Computed values

r2SCAN+D3 run on ZrNI (zirconium nitride iodide) (Cmcm, #63) finished: E_form = -1.62 eV/atom